First-principles data

binary-encounter-Bethe (BEB) theory on Hartree-Fock orbitals with an ωB97M-V threshold predicts that gaseous SnMeBr2 (name: dibromo(methyl)tin) (remark: this method missed its lab check) has a total electron-impact ionization cross section at the peak of 14.7 Å².

binary-encounter-Bethe (BEB) theory on Hartree-Fock orbitals with an ωB97M-V threshold predicts that gaseous Ga(OMe)2 (name: dimethoxogallium) (remark: this method missed its lab check) has a total electron-impact ionization cross section at the peak of 11.4 Å².

binary-encounter-Bethe (BEB) theory on G0W0 levels//ωB97X-D3(BJ) predicts that gaseous Te(NH2)(OtBu) (name: amido(tert-butoxo)tellurium) (remark: this method missed its lab check) has a total electron-impact ionization cross section at the peak of 21.6 Å².

binary-encounter-Bethe (BEB) theory on G0W0 levels//ωB97X-D3(BJ) gives gaseous SbH2(NHtBu) (name: (tert-butylamido)dihydridoantimony) (remark: this method missed its lab check) a total electron-impact ionization cross section at the peak of 20.0 Å².

binary-encounter-Bethe (BEB) theory on Hartree-Fock orbitals with an ωB97M-V threshold gives gaseous Ga(dmae) (name: (2-dimethylaminoethoxo)gallium) (remark: this method missed its lab check) a total electron-impact ionization cross section at the peak of 16.7 Å².

binary-encounter-Bethe (BEB) theory on G0W0 levels//ωB97X-D3(BJ) gives gaseous Ti(NMe2)2 (name: bis(dimethylamido)titanium) (remark: not checked against measurements) a total electron-impact ionization cross section at the peak of 23.0 Å² and an incident electron energy at maximum ionization cross section of 72 eV.

binary-encounter-Bethe (BEB) theory on Hartree-Fock orbitals with an ωB97M-V threshold gives gaseous Ge(iPr)Cl3 (name: trichloro(isopropyl)germane) (remark: this method missed its lab check) a total electron-impact ionization cross section at the peak of 19.3 Å².

binary-encounter-Bethe (BEB) theory on G0W0 levels//ωB97X-D3(BJ) gives gaseous SiMe2(OMe)2 (name: dimethoxydimethylsilane) (remark: this method missed its lab check) a total electron-impact ionization cross section at the peak of 18.8 Å².

binary-encounter-Bethe (BEB) theory on G0W0 levels//ωB97X-D3(BJ) gives gaseous AsI (name: arsenic monoiodide) (remark: this method missed its lab check) a total electron-impact ionization cross section at the peak of 10.1 Å².

binary-encounter-Bethe (BEB) theory on G0W0 levels//ωB97X-D3(BJ) gives gaseous SiFClI (name: chlorofluoroiodosilyl radical) (remark: this method missed its lab check) a total electron-impact ionization cross section at the peak of 12.3 Å².

binary-encounter-Bethe (BEB) theory on G0W0 levels//ωB97X-D3(BJ) gives gaseous ZrF(OH)3 (name: fluorotrihydroxozirconium) (remark: not checked against measurements) a total electron-impact ionization cross section at the peak of 11.7 Å² and an incident electron energy at maximum ionization cross section of 94 eV.

binary-encounter-Bethe (BEB) theory on Hartree-Fock orbitals with an ωB97M-V threshold gives gaseous SiF3(OSiMe3) (name: trifluoro(trimethylsiloxy)silane) (remark: this method missed its lab check) a total electron-impact ionization cross section at the peak of 16.8 Å².